When the point defect O(As) in zinc-blende aluminum arsenide (charge +1, C3v symmetry, local vibrational mode: the 2nd highest of 5) is calculated with HSE06 at r2SCAN's lattice (remark: the structure may be metastable in r2SCAN; may lie within the host's longitudinal optical band), the harmonic wavenumber for a supercell of 64 lattice sites with single-k-point sampling is 414 cm-1. We ran ωB97M-V/C-PCM//B3LYP-D4 on the oxidation of the Si–Ge bond in SiGe (modeled as a SiH(GeH3)2-GeH3 cluster) by H2O2 together with F⁻ in aqueous solution (stepwise oxidation by 1 molar preassociated etchant with 3 added explicit waters) (remark: this method missed its lab check; ωB97M-V's barriers for Ge and SiGe are far above those from measured etch rates) and found that its Gibbs free energy barrier at 25 °C (largest rise from the reactants or any preceding minimum) is 97.0 kJ/mol and its log₁₀(k_TST/s⁻¹) per bond (25 °C, [preassociated etchant] = 1 M) is -4.2. When the gas-phase oxygen transfer Ir(hfac)(CO) + N2O → IrO(hfac)(CO) + N2 (hfac: hexafluoroacetylacetonate) is calculated with ωB97M-V//ωB97X-D3(BJ), the Eckart transmission coefficient at 100 °C for the highest-energy transition state of the singlet path is 1, the Eckart transmission coefficient at 200 °C for the highest-energy transition state of the singlet path is 1, the Eckart transmission coefficient at 300 °C for the highest-energy transition state of the singlet path is 1 and the Eckart transmission coefficient at 400 °C for the highest-energy transition state of the singlet path is 1. When S at a subsurface interstitial site of Si-terminated TaSi2(10-12) (S coverage of 1.0 atoms/nm², most favorable site at most 2.15 Å beneath the surface) is calculated with rev-vdW-DF2 (remark: a host atom moved far off its site; metastable, as a structure with a displaced host atom lies over 1 eV lower), the lowest of the three vibrational frequencies of S (host atoms fixed) is 218 cm-1, the S vib. freq. (fixed host, 2nd highest of 3 modes) is 287 cm-1 and the highest of the three vibrational frequencies of S (host atoms fixed) is 453 cm-1. When the Hf(Si)-B(Si) associate in β-silicon nitride (P63/m) (charge 0, spin 1/2, about Cs symmetry, nucleus: N with 3 Si at 1.75 to 1.76 Å, 2.82 Å from the atom with the most spin, mean of 2 alike) is calculated with r2SCAN on HSE06 geometries (remark: in a test radical the isotropic part was over 25% off the all-electron value), the ¹⁴N isotropic hyperfine coupling constant is 7.70 MHz and the ¹⁴N dipolar HFCC A_dip (A∥ = A_iso + 2A_dip) is 4.75 MHz. When the recoil ejection of F from the surface of pristine Al(110) after an uptake of 1.1 F atoms nm⁻² (individual trajectory of fluorine recoiling perpendicularly outward from the very top of the slab, initial kinetic energy 6.581 eV, 1 F–Al bond to the surface, 0 K, 0.90 nm² cell) is calculated with r2SCAN molecular dynamics (remark: the fragment may still share charge with the slab where its flight was stopped), the normal translational energy En of F at time 74.97 fs is 1.11 eV. When the O(i)-Si(Ge) associate in diamond-cubic germanium (ground-state configuration in each charge state) is calculated with HSE06 hybrid DFT, the formation energy relative to the unstrained crystal at -1.5% hydrostatic volume strain, defect charge 0 is 77 meV, the formation energy relative to the unstrained crystal at +1.5% hydrostatic volume strain, defect charge 0 is -75 meV, the formation energy shift for q = 0 under -2% in-plane biaxial strain on (001), energetically preferred orientation is 127 meV, the formation energy shift for q = 0 under +2% in-plane biaxial strain on (001), energetically preferred orientation is -135 meV, the formation energy at -1% strain under [110] uniaxial stress relative to the unstrained crystal, charge state 0, energetically most favourable orientation is -12 meV and the formation energy at +1% strain under [110] uniaxial stress relative to the unstrained crystal, charge state 0, energetically most favourable orientation is -78 meV. When the intermediate in the aqueous cleavage of the Ge-O bond of Ge(OH)3-OSiH3 (a cluster model of SiGe's oxide) by HF2⁻ (no further explicit waters, etchant at 1 mol/L, associative path; at this point: adduct) is calculated with ωB97M-V/SMD//B3LYP-D4, the Ge-O WBO (bond to leaving group) is 0.68, the IAO partial charge of the central Ge is 1.76 e, the intrinsic atomic orbital (IAO) charge of the departing oxygen is -0.99 e and the WBI of the newly formed Ge–F bond is 0.45. When the Zn(Al)-Si(Al) associate in w-aluminum nitride (ground-state configuration in each charge state) is calculated with HSE06 hybrid DFT (remark: not checked against measurements), the lowest principal elastic dipole moment at charge +1 and EF = Ev (positive sign: defect expands the lattice) is -1.6 eV, the median eigenvalue of Pij for q = +1 and EF = Ev (positive = lattice expansion) is -0.8 eV and the elastic dipole tensor, max. principal value (q = +1, EF at VBM, > 0 for expansion) is 3.8 eV. We ran HSE06 ΔSCF on r2SCAN geometries on B on C's site next to Be on C's site in C (Fd-3m) (charge -1, atom: Be with 3 C at 1.60 Å and 1 B at 2.02 Å, part of the defect) (remark: such values missed their lab check, which had only other elements; one k-point can split like atoms by about 0.3 eV) and found that its Be 1s core-level binding energy shift relative to substitutional Be on the C site in charge state -2 is 3.15 eV. We ran HSE06 hybrid DFT on the H(i)-Mg(Hf) associate in monoclinic hafnia (P21/c) (total magnetic moment 0 μB for q = +1 and 1 μB for q = 0) (remark: one charge is never the lowest (negative U); one vibration describes it poorly; the host also self-traps holes; such barriers missed their lab check, and real ones can be far lower) and found that its height of the crossing point above the initial-state minimum in the configuration coordinate diagram, hole capture at q = 0 is 0.35 eV. We ran DFT (PBEsol) on the band of the Hf-N stretch of N bonded to two C and Hf (mixed with the skeletal bend at N bonded to two C and Hf; N-C stretch of CH2 bonded to C and N; the lower in wavenumber of 2 such; 2 modes per cell) at the reacting site before the step O-H* + O-Hf(NEtMe)3* → (O)2Hf(NEtMe)2* + HNEtMe (earlier: Hf(NEtMe)4 binds at O-H and loses NEtMe as HNEtMe) on amorphous SiO2 with 4.1 OH/nm² (in-plane cell area of 1.5 nm²) (remark: such values missed their lab check in r2SCAN+rVV10; one small patch, and a learned potential made the glass) and found that its ω_harm (intensity-weighted mean) is 500 cm-1. When the gas-phase dissociative ionization e⁻ + NbF5(py) → NbF4(py)⁺ + F + 2 e⁻ (py: pyridine) is calculated with r2SCAN-D4//ωB97X-D3(BJ) (remark: not checked against measurements), the 0 K thermochemical threshold energy is 12.16 eV. We ran HSE06 on r2SCAN geometries on a Ga atom (bonded to 5 O; 3.57 Å from the defect) at interstitial H (charge -1; as H on metal; nearest metals Ga at 1.6 Å, Ga at 2.0 Å, Ga at 3.1 Å, Ga at 3.6 Å and Ga at 3.6 Å) in glassy Ga2O3 (remark: such values missed their lab check; a learned potential made the glass; usually not the lowest form at this charge) and found that its nuclear quadrupole coupling constant C_Q of ⁷¹Ga is 9.6 MHz. We ran r2SCAN+rVV10 on the point defect H(i) in stibnite antimony sulfide and found that its Bader charge on H for defect charge state q = +1 is 0.05 e and its Bader charge on H for defect charge state q = -1 is -0.35 e. When the recoil ejection of O from the surface of amorphous Si2N2O with 1.7 NH2, 3.4 OH and 3.4 NH per nm² (kick along the outward normal to the O atom, which has 2 O-Si bonds to the surface and lies 2.79 Å below the highest atom, 1.18 nm² cell at 0 K, one trajectory after a recoil of 17.06 eV) is calculated with r2SCAN molecular dynamics (remark: a learned potential made the glass), the height gained by the oxygen atom after 43.6 fs is 3.58 Å and the height gained by the oxygen atom after 52.6 fs is 4.04 Å.